Simulation summary

the reaction Ru(EtCp)2* → Ru(cyclo[C(CH2CH3)CCHCHCH])(EtCp)* + H* on Ru(10-15) precovered with 5.9 O per nm², 1.69 nm² cell
functional: rev-vdW-DF2
remark: this method missed its lab check on clean surfaces' barriers; the layer rearranges into a higher form than its reference, and a lower one may exist; the search may have missed a lower arrangement of the layer
energy of the transition state relative to the gas-phase reactant: -1.33 eV